Fe4SiGeO8 (space group F-43m) | LDA | density: 5.520 g/cm³ | mean distance to the nearest neighbour: 1.811 Å | lattice constant a: 8.163 Å | mean distance from Si to its 4 nearest neighbours: 1.640 Å | mean distance from Ge to its 4 nearest neighbours: 1.776 Å